DFT results

AlCl₃ adsorbed on α-cristobalite SiO₂(101) with 4.9 Si-H per nm², coverage 0.61 × 10¹⁴ cm⁻², molecular state by RPA@PBEsol//r2SCAN+rVV10 (remark: not checked against measurements; counts from the monomer, though the vapour can be largely dimers) → adsorption energy (negative if bound) -0.79 eV
atomic F adsorbed on Si(111), with one F on each top Si atom, adsorbate surface density 0.87 × 10¹⁸ m⁻² by RPBE-D3//r2SCAN+rVV10 (remark: not checked against measurements; an idealized termination; a bond of the surface opens) → adsorption energy (negative if bound) -3.26 eV, adsorption energy (against half a free F2 molecule) -2.28 eV
HNMe2 adsorbed on Ge(100)-(2×1), with one OH and one H on each dimer, and every OH on the same side of the row, coverage 0.78 × 10¹⁴ cm⁻², molecular state by r2SCAN+rVV10 (remark: not checked against measurements) → adsorption energy (negative if bound) -0.82 eV
WOF4 adsorbed on Si-terminated tetragonal WSi2(112) by rev-vdW-DF2 (remark: this method missed its lab check) → adsorption energy (negative if bound) -0.56 eV, formation energy (against W(s), HF(g), H2O(g) and H2(g)) -2.64 eV